low-density amorphous structure of InGaZnO4 at 4.75 grams per cubic centimetre, Ga atom (neighbours O at 1.85, 1.86, 2.02 and 2.09 Å; H at 1.72 Å; nearest metal Zn at 2.91 Å; 1.72 Å from the defect) at interstitial H (charge -1; as H on metal; nearest metals Ga at 1.7 Å, Zn at 1.7 Å, Zn at 3.4 Å, In at 3.6 Å and Zn at 3.6 Å); r2SCAN meta-GGA (remark: not checked against measurements; a learned potential made the glass; usually not the lowest form at this charge; without the cell's charged background, about 0.2 eV higher per unit of positive charge; with the core hole its sign may differ); initial-state gallium 1s core-electron binding energy minus its mean value in the film without defects: -0.30 eV; initial-state ΔBE(Ga 1s) vs. the same atom without the defect: -0.66 eV